Computed values

At the r2SCAN on HSE06 geometries level, the (Y_Hf + Li_i) complex in monoclinic HfO2 [P2_1/c, monoclinic] (charge +1, spin 1/2, about C1 symmetry, nucleus: O with 2 Hf at 2.10 to 2.23 Å and 1 Y at 2.28 Å, with the most spin) (remark: a lower, rearranged state exists) shows a quadrupole coupling eQVzz/h of ¹⁷O of -11.3 MHz and a net spin on the atom (in its Voronoi cell) of 0.640 electrons.